According to r²SCAN, the PtSnS2Te2 (010) surface (Imm2, No. 44) (film 7.8 angstroms in thickness) has a mean nearest-neighbor separation of 2.537 Å, a distance between the top and bottom atomic planes of the slab of 7.364 Å and a shortest interatomic distance d_min of 2.430 Å.
According to r²SCAN, the Au2Nb (11-20) surface (P6/mmm, No. 191) (film 9.2 angstroms in thickness) has a mean nearest-neighbor separation of 2.711 Å, a distance between the top and bottom atomic planes of the slab of 7.251 Å and a shortest interatomic distance d_min of 2.647 Å.
At the HSE06 level, the Ba4SbBr5 (010) surface (C2/m, No. 12) (film 4.9 angstroms in thickness) shows a mean nearest-neighbor separation of 3.241 Å, a distance between the top and bottom atomic planes of the slab of 3.832 Å and a shortest interatomic distance d_min of 3.202 Å.
At the r²SCAN level, the (001) surface of WPt2 (Cmcm) (4.5 Å film) shows a mean nearest-neighbor separation of 2.599 Å, a distance between the top and bottom atomic planes of the slab of 2.293 Å and a shortest interatomic distance d_min of 2.484 Å.
According to r²SCAN, the In5ZnRh2 (001) surface (P4_2/m, No. 84) (film 7.1 angstroms in thickness) has a mean nearest-neighbor separation of 2.617 Å, a distance between the top and bottom atomic planes of the slab of 6.826 Å and a shortest interatomic distance d_min of 2.570 Å.
At the GGA-PBEsol level, the (001) surface of Fe2P (Pnma) (12.9 Å film) shows a mean nearest-neighbor separation of 2.181 Å, a distance between the top and bottom atomic planes of the slab of 11.44 Å and a shortest interatomic distance d_min of 2.112 Å.
According to r²SCAN, the (110) surface of YAuCuIn (F-43m) (4.8 Å film) has a mean nearest-neighbor separation of 2.764 Å, a distance between the top and bottom atomic planes of the slab of 2.781 Å and a shortest interatomic distance d_min of 2.733 Å.
At the r²SCAN level, the AgNbHf (100) surface (P4/nmm, No. 129) (film 5.1 angstroms in thickness) shows a mean nearest-neighbor separation of 2.803 Å, a distance between the top and bottom atomic planes of the slab of 3.515 Å and a shortest interatomic distance d_min of 2.733 Å.
According to r²SCAN, the In5Hf2 (100) surface (P4/mbm, No. 127) (film 15.3 angstroms in thickness) has a mean nearest-neighbor separation of 2.990 Å, a distance between the top and bottom atomic planes of the slab of 14.48 Å and a shortest interatomic distance d_min of 2.839 Å.
According to GGA-PBEsol, a film with its surfaces parallel to the (001) planes of Ag2Pd3Pt (≈8-Å-thick layer with the outermost Ag substituted by Au, indices in the ordered crystal's lattice basis) has a mean nearest-neighbor separation of 2.710 Å, a vertical distance between the top and bottom atoms of 6.973 Å and a nearest-neighbour distance from a substitution site to the rest of the slab of 2.753 Å.
At the r²SCAN level, the TaRb2F2Br4 (110) surface (C2/m, No. 12) (film 17.8 angstroms in thickness) shows a mean nearest-neighbor separation of 2.477 Å, a distance between the top and bottom atomic planes of the slab of 15.61 Å and a shortest interatomic distance d_min of 1.912 Å.
According to r²SCAN, the Ga4Rh5Ti (110) surface (P4/mmm, No. 123) (film 4.2 angstroms in thickness) has a mean nearest-neighbor separation of 2.588 Å, a distance between the top and bottom atomic planes of the slab of 2.280 Å and a shortest interatomic distance d_min of 2.559 Å.
At the GGA-PBEsol level, a film with its surfaces parallel to the (11-20) planes of Y2C (around 7 angstroms thick, outermost yttrium swapped out for lutetium) shows a mean nearest-neighbor separation of 2.252 Å, a vertical distance between the top and bottom atoms of 5.134 Å and a nearest-neighbour distance from a substitution site to the rest of the slab of 2.238 Å.
According to HSE06, the Bi2Sr3 (11-20) surface (P-3m1, No. 164) (film 11.2 angstroms in thickness) has a mean nearest-neighbor separation of 3.336 Å, a distance between the top and bottom atomic planes of the slab of 8.709 Å and a shortest interatomic distance d_min of 3.269 Å.
According to GGA-PBEsol, the Zr4Sb2AsP (11-20) surface (P-3m1, No. 164) (film 7.7 angstroms in thickness) has a mean nearest-neighbor separation of 2.629 Å, a distance between the top and bottom atomic planes of the slab of 6.269 Å and a shortest interatomic distance d_min of 2.482 Å.
According to r²SCAN, the WNb2ZrN4 (11-20) surface (P3m1, No. 156) (film 4.5 angstroms in thickness) has a mean nearest-neighbor separation of 2.020 Å, a distance between the top and bottom atomic planes of the slab of 3.029 Å and a shortest interatomic distance d_min of 1.971 Å.